Calculated properties

Formula & Case & Method & Remark & Quadrupole coupling eQVzz/h of ²⁷Al [MHz] \\
\hline
2H-AlN & B_Al–Ga_Al complex, charge +1, spin 1/2, about C1 symmetry, nucleus: Al with 4 N at 1.86 to 1.88 Å, 1.88 Å from the atom with the most spin, the lower in isotropic coupling's size of 2 such & r2SCAN on HSE06 geometries & the sign means little, as η is near 1 & 3.09 \\